DFT results

Calculations on PtNiGe (P3m1) with DFT-PBE yield a heat of formation of -0.29 eV per atom.
Calculations on HfVTe₄ (P2/m) with DFT-PBE (remark: doubtful: it includes the strain energy of another functional's geometry) yield a heat of formation of -0.57 eV per atom.